With G0W0@ωB97X-D3(BJ)//ωB97X-D3(BJ), we obtain for gaseous GaH3(PMe3) (name: trihydrido(trimethylphosphine)gallium) (remark: not checked against measurements) a binding energy of occupied level 8, counted from the highest, with levels of like energy grouped of 16.1 eV, a binding energy of occupied level 9, counted from the highest, with levels of like energy grouped of 18.7 eV, a binding energy of occupied level 10, counted from the highest, with levels of like energy grouped of 23.3 eV, a binding energy of occupied level 11, counted from the highest, with levels of like energy grouped of 24.3 eV and a binding energy of occupied level 12, counted from the highest, with levels of like energy grouped of 25.1 eV.
With DD-RSH-CAM, we obtain for a platinum dopant on an aluminum site in luzonite Ga0.75Al0.25As (P-43m, No. 215) (alloy with an ordered atomic arrangement) a d_min(Pt–As), q = -1 of 2.41 Å, a magnitude of the Pt displacement from its lattice site for defect charge -1 of 0.00 Å, a d_min(Pt–As), q = -2 of 2.42 Å and a magnitude of the Pt displacement from its lattice site for defect charge -2 of 0.01 Å.
Calculations on the aqueous cleavage of the Sn-O bond of Sn(CH3)(OH)2-OSn(OH)2CH3 (a cluster model of a tin-oxo resist) by Cl⁻ (3 additional explicit waters, etchant concentration 1 mol/L, via initial coordination of the entering group to the metal) with ωB97M-V/SMD//B3LYP-D4 (remark: this method missed its lab check; includes the metal's uptake of water; the metal may hold too few waters; forms with a further bridge, which can be much lower, were left out) yield a relative electronic energy of the pre-reactive complex (separated reactants set to zero) of -78.3 kJ/mol and an electronic energy of the second saddle point (Sn-O breaking) relative to the separated-reactant asymptote of -65.8 kJ/mol.
Calculations on an added hydrogen atom in amorphous Ti42C17N41 (in one cell, at the most stable site, with nearby atoms N 1.02, C 2.06, N 2.11 Å away, without zero-point energy) with PBEsol on rescaled r²SCAN geometries (remark: not checked against measurements; a learned potential made the glass) yield a solution energy per atom at the most stable site relative to H2 gas of -0.71 eV.